DFT results

## (11-20) ordered Cd0.5Zn0.5Te surface in No. 160, 8.9-Å-thick slab
RPBE results
remark: doubtful: it includes the strain energy of another functional's geometry
surface energy: 0.2 J/m2

## Au in Fm-3m, (110) surface, 10.1 Å film
GGA-PBEsol results
surface energy: 1.3 J/m2
measured: Au (fcc, Fm-3m): mean surface energy = 1.4 J/m²

## (010) ordered Sc0.6In0.2Al0.2N surface in No. 8, 6.7-Å-thick slab
r2SCAN meta-GGA results
remark: doubtful: it includes the strain energy of another functional's geometry
surface energy: 1.1 J/m2

## ScGaN2 in P3m1, (11-20) surface, 8.5 Å film
PET-OMAD-S (machine-learned potential) results
surface energy: 1.4 J/m2

## (001) perovskite BaZrS3 surface, 10.5-Å-thick slab
GGA-PBE results
remark: doubtful: a label or description may not fit the structure that was computed
surface energy: 0.5 J/m2

## niobium boride Nb3B2 in No. 127, (100) face, 6.2-Å-thick slab
GGA-PBE results
remark: doubtful: it includes the strain energy of another functional's geometry
surface energy: 3.2 J/m2

## (10-11) AlB2-type ScB2 surface, 10.7-Å-thick slab
GGA-PBEsol results
surface energy: 2.6 J/m2

## strontium copper antimonide SrCuSb in No. 194, (11-20) face, 4.5-Å-thick slab
GGA-PBEsol results
surface energy: 0.8 J/m2